Q: What does GGA-PBEsol give for orthorhombic NiCo5ZrSi6 (space group Cmm2)?
A: The average distance from Ni to its 10 nearest neighbors is 2.419 angstrom.

Task: estimate the GGA-PBEsol result for InAlGaP2As (space group C2).
Answer: average volume per atom 22.7 Å³ per atom

Task: estimate the HSE12s result for the (11-20) face of rhombohedral GaCuAu2Sc4 (space group R-3m) (9.4 Å thin film).
Answer: theoretical E_gap 0.00 eV

Task: estimate the OFR2 result for Zn_Ag in hexagonal Al3Ag2Sr (space group P6/mmm) (1/12 substitution) (remark: doubtful).
Answer: density of electronic states g(E) within roughly 0.4 eV on either side of the Fermi level 0.267 states/eV per atom

Q: What does PET-MAD-S 1.6 (machine-learned potential) give for the (10-10) surface of La6AlTe2 (space group P-62m) (22.4 Å film)?
A: The surface energy γ is 0.52 J/m^2.

Task: estimate the HSE06 hybrid DFT result for a (110) surface slab of AgMg3Sr4 (≈11-Å-thick layer, indices in the ordered crystal's lattice basis).
Answer: density of electronic states g(E) within roughly 0.2 eV on either side of the Fermi level 0.815 states/eV per atom

Q: What does GGA-PBEsol give for Mn4Fe2PbSi (space group P-4m2) (remark: doubtful)?
A: The lattice parameter a is 4.035 angstrom, the c is 6.006 angstrom, the calculated density is 9.622 g/cm3, the average nearest-neighbour interatomic distance is 2.469 angstrom and the average distance from Pb to its 8 nearest neighbors is 2.616 angstrom.

Q: What does GGA-PBEsol give for Mo_Mn in tetragonal MnYbSb2 (space group P4/nmm) (1/8 substitution) (remark: doubtful: the moment doesn't fit the electron count, so bands are partly filled on this k-mesh)?
A: The total spin magnetic moment of the cell is 1.427 Bohr magnetons and the largest atomic spin magnetic moment is 3.368 Bohr magnetons.

Q: What does BEEF-vdW give for an isolated sheet of SnWS2Se2 (remark: doubtful)?
A: The WF is 5.96 eV.

Task: estimate the RS-DDH result for Ta substituting for Zr (next to 4 S and 2 Se) in ZrSSe (space group Pm) (1 in 8) (remark: doubtful).
Answer: total spin magnetic moment of the cell 0.500 Bohr magnetons and largest atomic spin magnetic moment 0.155 Bohr magnetons

Q: What does HSE06 hybrid DFT give for neutral S_Se in rhombohedral CaSrSSe (space group R3m) (28-atom supercell)?
A: The theoretical max. energy gap near E_F is 3.191 eV and the theoretical highest occupied to lowest unoccupied eigenvalue gap is 3.191 eV.

Task: estimate the r²SCAN+D3(BJ) result for monoclinic Zr2HfS3Se3 (space group Cm).
Answer: enthalpy of formation -1.72 eV per atom

Task: estimate the r2SCAN meta-GGA result for Bi_Pd (9-fold site) in orthorhombic Pd3S (space group Cmcm) (1/24 substitution).
Answer: lattice parameter a 7.557 angstrom, lattice parameter b 5.397 angstrom, c 6.341 angstrom, ⟨d_NN⟩ (dopant site, 2-fold coordination) 2.750 angstrom and change in average atomic volume 2.421 %

Q: What does SevenNet-0 (machine-learned potential) give for the (100) face of triclinic Ni4Pt7 (space group P-1) (4.5 Å thin film)?
A: The surface energy γ is 1.81 J/m^2.

Task: estimate the r²SCAN+SOC result for Ag substituting for Pd in Sc4PdNi3 (space group R-3m) (1 in 4).
Answer: density of electronic states g(E) within roughly 0.4 eV on either side of the Fermi level 0.660 states/eV per atom

Task: estimate the SevenNet-l3i5 (machine-learned potential) result for tetragonal NiCuSrP2 (space group I-4m2).
Answer: C44 55.54 GPa, ν_VRH 0.281, speed of sound (longitudinal, polycrystalline) 4.655 km s⁻¹, transverse elastic wave velocity in the polycrystal 2.567 km s⁻¹ and elastic Debye temperature θ_D 336.9 K

Task: estimate the GGA-PBEsol result for orthorhombic Sn2Zn2CaBa (space group Imm2).
Answer: average distance from Ca to its 12 nearest neighbors 3.471 angstrom

Q: What does r²SCAN+D3(BJ) give for neutral V_Zn in hexagonal ZnMgO2 (space group P63mc) (32-atom supercell, referenced to the pure elements)?
A: The E_form is 6.42 eV.

Task: estimate the HSE12s result for rhombohedral Mn3Ta2Ge (space group R-3m).
Answer: density of electronic states g(E) within roughly 0.4 eV on either side of the Fermi level 0.658 states/eV per atom, electron spin polarization in an energy window around E_F 14.76 % and largest atomic spin magnetic moment 3.931 Bohr magnetons

Task: estimate the HISS+SOC result for monoclinic PtSSe (space group Cm).
Answer: theoretical E_gap 0.83 eV

Q: What does HSE06 hybrid DFT give for Fe_V (site 3 of 5) in monoclinic RuV11 (space group C2/m) (1/22 substitution) (remark: doubtful: this method may have relaxed the cell to another structure than the given one)?
A: The density of electronic states g(E) within roughly 0.4 eV on either side of the Fermi level is 0.816 states/eV per atom.

Q: What does AM05 give for Se_P in orthorhombic AuK2P (space group Cmcm) (1/8 substitution) (remark: doubtful)?
A: The total spin magnetic moment of the cell is 0.212 Bohr magnetons and the largest atomic spin magnetic moment is 0.027 Bohr magnetons.

Task: estimate the r2SCAN meta-GGA result for neutral V_Ru in cubic InRuNb6 (space group Pm-3) (32-atom supercell).
Answer: density of electronic states g(E) within roughly 0.4 eV on either side of the Fermi level 0.865 states/eV per atom

Task: estimate the DFT-LDA result for neutral V_Mn in trigonal Mn6CN2 (space group P-31m) (27-atom supercell, referenced to the pure elements) (remark: doubtful: it includes the strain energy of another functional's geometry).
Answer: E_form 2.05 eV

Q: What does r2SCAN meta-GGA give for Sc4SnBi (space group Imma)?
A: The average distance from Bi to its 9 nearest neighbors is 3.079 angstrom.

Task: estimate the PET-MAD-S 1.6 (machine-learned potential) result for rhombohedral Al3LaS6 (space group R3).
Answer: bulk modulus K 78 GPa

Q: What does GGA-PBEsol give for neutral S_i in hexagonal ZrSc2S3 (space group P63/mmc) (36-atom supercell, referenced to the pure elements)?
A: The E_form is 2.00 eV.

Q: What does r2SCAN meta-GGA give for orthorhombic In3AsS2 (space group Immm)?
A: The lattice parameter a is 3.967 angstrom, the lattice parameter b is 5.631 angstrom, the c is 12.07 angstrom, the calculated density is 5.954 g/cm3, the average nearest-neighbour interatomic distance is 2.763 angstrom and the shortest interatomic distance is 2.739 angstrom.

Task: estimate the GGA-PBEsol result for the (001) surface of TiCo4Ge6 (space group I-42m) (12.7 Å film).
Answer: surface energy γ 1.54 J/m^2

Task: estimate the r2SCAN meta-GGA result for the (001) face of tetragonal UNa4O5 (space group I4/m) (9.2 Å thin film).
Answer: surface energy γ 0.60 J/m^2

Q: What does GGA-PBEsol give for neutral Ga_Ni (site 1 of 3) in tetragonal Ga3Ni4Y2Si (space group P-4m2) (30-atom supercell, referenced to the pure elements)?
A: The E_form is -0.09 eV.

Task: estimate the PBEsol+DMFT result for tetragonal Sn2Ru (space group I4/mcm).
Answer: highest long-lived on-site d-electron moment in the paramagnetic (PM) phase 0.128 Bohr magnetons, largest unscreened (instantaneous) d-shell local moment 1.456 Bohr magnetons and quasiparticle mass enhancement factor m*/m_b 1.136